- monoclinic BaAg₂SiTe₃Se (space group Cm): GGA-PBEsol unit cell dimension a 8.723 Å, cell length b 10.47 Å, lattice parameter c 6.620 Å, mass density 5.964 g/cm^3, nearest-neighbor distance averaged over all atoms 2.616 Å, ∠(a, c) of the conventional cell 129.1 deg
- trigonal KSrRhF₆ (space group P312), +0.5% biaxial strain in the (11-20) plane: GGA-PBEsol calculated smallest direct gap 2.002 eV
- CaMgS2 (space group Cmcm): DFT-LDA electron band mass 0.55 m_e
- rhombohedral GeBi₂Se₄ (space group R-3m), at 1 GPa: DFT-LDA (remark: without LO-TO splitting) highest phonon wavenumber at q = 0 (without LO–TO splitting) 189 1/cm
- orthorhombic Ti₂V (space group Cmcm): OFR2 formation energy per atom 0.11 eV atom⁻¹
- cubic diamond (carbon), -2.4% uniaxial strain along [111]: GGA-PBEsol lowest zone-center optical phonon frequency (negative if imaginary) 1313 1/cm, relative permittivity εr (electronic contribution, averaged over directions) 5.776, directionally averaged long-wavelength refractive index 2.403, ne − no -0.052; vs measured: unstrained C (diamond, Fd-3m): electronic permittivity = 5.7 (square of refractive index), refractive index = 2.42 (at 514.5 nm); unstrained C (graphite, P63/mmc): size of the birefringence = 0.5 (single crystal)
- tetragonal ScZrIr₂ (space group P4/mmm): MACE-MPA-0 (machine-learned potential) (remark: doubtful: it relaxed to a cell whose proportions differ from the given one's by over 8%; without LO-TO splitting) highest phonon wavenumber at q = 0 (without LO–TO splitting) 265 1/cm
- tetragonal MoZnSb (space group I4mm): GGA-PBEsol bulk elastic modulus 149 GPa
- rhombohedral H₃SBr (space group R3m), +3% uniaxial strain along [1-100]: r²SCAN+D3(BJ) volume per atom 15.0 Å³ per atom
- triclinic LiSe₃S₅ (space group P1): HSE06+D3(BJ) density of states within about 0.4 eV of the Fermi energy 0.204 states/eV per atom, mixing energy relative to LiSe₈ and LiS₈ in the C2/m structure 15.28 meV atom⁻¹
- trigonal InSiTe₃ (space group P-31m): DFT-LDA (remark: without LO-TO splitting) highest phonon wavenumber at q = 0 (without LO–TO splitting) 490 1/cm
- hexagonal Ta₃TiV₂N₆ (space group P-6): r²SCAN phonon-limited basal-plane resistivity at 300 K 26.80 μΩ-cm, ρc (phonon-limited, 300 K) 23.89 μΩ-cm, electron-phonon coupling strength λ 0.294, electron mean free path λ (300 K) 11.00 nm
- PtSSe (space group C2/m): HSE06+D3(BJ) calculated smallest direct gap 1.512 eV
- tetragonal manganese gallium nitride (space group P4/mmm): HSE (remark: not the ground state) calculated band gap 0.00 eV
- orthorhombic Ti₆Mn₃Al₂Tl (space group Cmmm), on the lattice of Ti6Mn3TlIn2: HSE density of states within about 0.4 eV of the Fermi energy 0.355 states/eV per atom
- trigonal TaTi₂W₃C₃ (space group P3m1): WC calculated band gap 0.00 eV
- rhombohedral Au₂ZnSb (space group R3m): r²SCAN calculated band gap 0.00 eV
- tetragonal ordered Ga₀.₅Al₀.₅N (space group P4/mmm), +1.5% uniaxial strain along [100]: SCAN0 calculated smallest direct gap 4.417 eV
- monoclinic Ni₄AgSb (space group C2/m): r²SCAN formation energy per atom 0.11 eV atom⁻¹
- trigonal Zr₃S₂Se₄ (space group P-3m1), -1% biaxial strain in the (0001) plane: r²SCAN+D3(BJ) ε⊥ (normal to the (0001) plane) 0.424 %
- Be2Zn3Se3Te2 (space group R3m): MACE-MPA-0+D3(BJ) (machine-learned potential) lowest zone-center optical phonon frequency (negative if imaginary) 34.79 1/cm
- MgCd2ZnS3O (space group Pm): HSE mass density 4.297 g/cm^3, nearest-neighbor distance averaged over all atoms 2.234 Å, unit cell dimension a 6.280 Å, cell length b 3.910 Å, lattice parameter c 6.718 Å, ∠(a, c) of the conventional cell 91.21 deg
- LaAuZn2Ga (space group Imm2): GGA-PBEsol formation energy per atom -0.52 eV atom⁻¹
- tetragonal LaRhSiN (space group P4/nmm): PET-OMat-S (machine-learned potential) (remark: without LO-TO splitting) highest phonon wavenumber at q = 0 (without LO–TO splitting) 749 1/cm
- rhombohedral Ca₂Rh₃Ni (space group R-3m): optB88-vdW density of states within about 0.2 eV of the Fermi energy 0.887 states/eV per atom
- orthorhombic Zr₂CuAl (space group Pmmm): SCAN volume per atom 18.0 Å³ per atom
- tetragonal MoRu₂Ni₂ (space group I4mm), +4.5% shear strain between [001] and [110]: vdW-DF3-opt2 calculated band gap 0.00 eV
- Sc2Ir3Ga (space group R-3m): HISS calculated band gap 0.00 eV
- Cd3ZnTeS3 (space group Pmm2): Stillinger-Weber (force field) volume per atom 25.7 Å³ per atom
- rhombohedral Al₇NP₃As₃ (space group R3m): MS0 electron band mass 0.28 m_e
- tetragonal MnFeAgAl₃ (space group I4/mmm): GGA-PBEsol magnetization M 0.38 Bohr magnetons per atom
- Pd2P4S5O7 (space group P1): GGA-PBEsol hole conductivity effective mass (directional harmonic mean) 2.637 m_e, Voigt–Reuss–Hill shear modulus 20.79 GPa, modulus of elasticity (Hill average) 51.90 GPa, highest Gamma-point phonon wavenumber of the calculated cell 1141 1/cm, Hill-averaged Poisson ratio 0.248, longitudinal wave speed cL in a polycrystal 4.233 km s⁻¹